Simulation summary

Ni3Cu [P-6m2]; r2SCAN meta-GGA; ρλ along the worst axis: 12.4 ×10⁻¹⁶ Ω m²; current spin polarization: 55 %